Ni4PdCoPt2Si4 (Amm2) by PET-OMAD-S (machine-learned potential) -> configurational energy (I4mm ordering taken as zero) -5.342 meV/atom